DFT results

Ag6Se2F [C2/m]
functional: r²SCAN
N(E<sub>F</sub>): 0.15 per eV per atom

Ag6 Sr1 Zn6 [Immm, No. 71]
functional: r²SCAN
N(E<sub>F</sub>): 0.32 per eV per atom

Pd12PtSn3 [P4/mmm]
functional: r²SCAN
N(E<sub>F</sub>): 0.44 per eV per atom

O8 Ta3 V1 [Cm, No. 8]
functional: r2SCAN+U
N(E<sub>F</sub>): 0.095 per eV per atom